NH₃ on θ = 0.25 ML O (fcc hollows, 2×2) on Pt(111), adsorbed without dissociation, 0.94/nm² | vdW-DF2 | shortest bond from adsorbate N to surface Pt: 2.24 Å